formula, system, theory, remark, result
a free-standing (001) film of 6 cation layers cut from monoclinic (P21/c) Hf0.5Zr0.5O2, "Hf and Zr in alternate planes, with 2 NH3 taken up on each face per 27 Å² cell", HSE06 on r2SCAN+rVV10 geometries, not checked against measurements; sensitive to the arrangement of H; the k-mesh can miss a band edge, "electron affinity (E_vac − bulk EC), higher-E_vac face -0.07 eV; electron affinity measured from the bulk EC to the lower of the two surface vacuum levels -0.25 eV"
polar o-phase (Pca21) HfO2 (101) film with 8 layers of metal ions and vacuum on both sides, "polar axis along c, 3 H2O adsorbed on each surface and 1 H⁺ transferred from the positive to the negative surface per 36 Å² cell", one-shot HSE06 on r2SCAN+rVV10 orbitals and geometries, not checked against measurements; some molecules are loosely bound and turn easily; sensitive to the arrangement of H; the k-mesh can miss a band edge, bulk-based EA of the positively polarized surface 1.46 eV; electron affinity from the bulk CBM at the negative polar surface 0.46 eV
polar o-phase (Pca21) ZrO2 (100) film with 6 layers of metal ions and vacuum on both sides, "bulk polarization along c, pristine surfaces", one-shot HSE06 on r2SCAN+rVV10 orbitals and geometries, not checked against measurements; the k-mesh can miss a band edge, "EA (bulk band edge, mean of both faces) 2.92 eV"